Within PBEsol, IrGaO4 (I41md) is found to have an electronic density of states near the Fermi level (within about 0.4 eV) of 0.385 states/eV per atom, a modulus of rigidity (Hill average) of 99.21 GPa, a Young's modulus (Voigt–Reuss–Hill average) of 261.6 GPa, an elastic modulus C11 of 454.0 GPa, an elastic modulus C12 of 65.44 GPa and an elastic modulus C13 of 170.9 GPa.

IrRu4Ni3 (P2/m, #10) was studied in r2SCAN+rVV10, where its electronic density of states near the Fermi level (within about 0.4 eV) equals 1.230 states/eV per atom.

Ca2Rh3Ni (R-3m) was studied in r2SCAN+rVV10+SOC, where its electronic density of states near the Fermi level (within about 0.4 eV) equals 0.864 states/eV per atom.

The point defect Au_Rh in TiRh3 (Pm-3m, #221) (1 of 24 replaced) was studied in HSE12s, where its electronic density of states near the Fermi level (within about 0.4 eV) equals 0.519 states/eV per atom.

La2Pt4AgGa3 (P-4m2, #115) was studied in r²SCAN, where its electronic density of states near the Fermi level (within about 0.4 eV) equals 0.485 states/eV per atom.

A neutral O vacancy (site 4 of 4) in Sr3NbTi2O9 (Cmmm) (30-atom cell) was studied in BLYP, where its electronic density of states near the Fermi level (within about 0.4 eV) equals 0.290 states/eV per atom.

Zr6RuInSi (P-6, #174) was studied in r2SCAN+SOC, where its electronic density of states near the Fermi level (within about 0.4 eV) equals 1.020 states/eV per atom and its energy of mixing ΔE_mix (reference states: Zr6RuSi2 and Zr6RuIn2, both in space group P-62m) equals -9.555 meV atom⁻¹.

The point defect Pd_Zr in rock-salt ZrN (Fm-3m, #225) (1 of 16 replaced) was studied in r²SCAN, where its electronic density of states near the Fermi level (within about 0.4 eV) equals 0.312 states/eV per atom.

Within rVV10, Ta2W2S3Se5 (P3m1, #156) is found to have an electronic density of states near the Fermi level (within about 0.4 eV) of 0.360 states/eV per atom.

Within mBEEF, the point defect V_Al⁰ in Mg5PdAl (P4/mmm, #123) (56-site supercell) is found to have an electronic density of states near the Fermi level (within about 0.4 eV) of 0.347 states/eV per atom.

V3Mo3Al (P-1, #2) was studied in PBEsol, where its electronic density of states near the Fermi level (within about 0.4 eV) equals 0.834 states/eV per atom.

Within BLYP, LaYZnAl (F-43m, #216) is found to have an electronic density of states near the Fermi level (within about 0.4 eV) of 0.815 states/eV per atom.